Crystal	Space group	Case	Functional	Result
Ta2Pd	I4/mmm	-	HSE06	lowest optical phonon at the zone centre (negative if imaginary) 90.64 cm⁻¹
KAg$_2$PO$_3$S	Cm	-	r2SCAN	lowest optical phonon at the zone centre (negative if imaginary) 12.83 cm⁻¹; mean electronic relative permittivity 4.186; long-wavelength refractive index (mean over directions) 2.046
Rb$_2$TeBr$_4$	I4/mmm	-	r2SCAN	lowest optical phonon at the zone centre (negative if imaginary) 27.10 cm⁻¹
Mg3HgTe4	P-43m	at 2 GPa	HSE06	lowest optical phonon at the zone centre (negative if imaginary) 29.93 cm⁻¹
PbRuTeO$_6$	P312	+1% biaxial strain parallel to (0001)	PBEsol	lowest optical phonon at the zone centre (negative if imaginary) 78.70 cm⁻¹
HfZrCo2Zn	Imm2	+2.25% uniaxial strain along [010]	MACE-MPA-0 (machine-learned potential)	lowest optical phonon at the zone centre (negative if imaginary) 102.2 cm⁻¹
In$_4$AlN$_5$	Imm2	-	PBEsol	lowest optical phonon at the zone centre (negative if imaginary) 77.48 cm⁻¹
Pd$_4$Ni	I4/mmm	uniaxially strained by -2% along [110]	PBEsol	lowest optical phonon at the zone centre (negative if imaginary) 86.47 cm⁻¹
La2AgIn3	P3m1	at 6 GPa	r2SCAN	lowest optical phonon at the zone centre (negative if imaginary) 85.93 cm⁻¹
NaCuS	P-6m2	-	LDA	lowest optical phonon at the zone centre (negative if imaginary) 139.7 cm⁻¹
HfSn$_3$S$_3$Se$_5$	P3m1	-	r²SCAN+D3(BJ)	lowest optical phonon at the zone centre (negative if imaginary) 14.46 cm⁻¹
GaAlN$_2$	P4/mmm	at 12 GPa	WC	lowest optical phonon at the zone centre (negative if imaginary) 244.0 cm⁻¹
B2 CoGa	Pm$\bar{3}$m	uniaxially strained by +2% along [001], zero transverse strain	SG4	lowest optical phonon at the zone centre (negative if imaginary) 235.9 cm⁻¹
CaTiN2	R-3m	-	PBEsol	lowest optical phonon at the zone centre (negative if imaginary) -68.60 cm⁻¹
RbCd$_4$P$_2$As	R$\bar{3}$m	+1.5% biaxial strain parallel to (0001), zero out-of-plane strain	BEEF-vdW	lowest optical phonon at the zone centre (negative if imaginary) 33.85 cm⁻¹
Pt7Zn	Fm-3m	-	GFN1-xTB (tight binding)	lowest optical phonon at the zone centre (negative if imaginary) 49.96 cm⁻¹
PbSi6C7	I-4m2	-	r2SCAN	lowest optical phonon at the zone centre (negative if imaginary) 90.26 cm⁻¹; mean lattice thermal conductivity at 300 K 144.5 W/(m K); lattice thermal conductivity across the c axis at 300 K 195.8 W/(m K); mean lattice thermal conductivity at 300 K with a single isotope of each element 158.0 W/(m K)
SrCaO$_4$	P2/c	-	HSEsol	lowest optical phonon at the zone centre (negative if imaginary) 99.41 cm⁻¹
FeScF$_6$	R$\bar{3}$	-	PBEsol	lowest optical phonon at the zone centre (negative if imaginary) 52.28 cm⁻¹
BaNi$_3$Ga$_2$	P6/mmm	-	MACE-MPA-0 (machine-learned potential)	lowest optical phonon at the zone centre (negative if imaginary) 19.98 cm⁻¹
HfNi$_5$	Cmmm	+3% biaxial strain parallel to (100), zero out-of-plane strain	PET-OMAD-S (machine-learned potential)	lowest optical phonon at the zone centre (negative if imaginary) 119.3 cm⁻¹
CuGePTe	R3m	-	PBEsol	lowest optical phonon at the zone centre (negative if imaginary) 50.39 cm⁻¹
MnRhPtAl	F$\bar{4}$3m	in the MnCoPtAl lattice	PBEsol	lowest optical phonon at the zone centre (negative if imaginary) 167.7 cm⁻¹
Na$_2$MgSnSe$_4$	I$\bar{4}$	at 0.5 GPa	PBEsol	lowest optical phonon at the zone centre (negative if imaginary) 50.11 cm⁻¹; mean electronic relative permittivity 5.374; long-wavelength refractive index (mean over directions) 2.318; birefringence (extraordinary less ordinary index) -0.020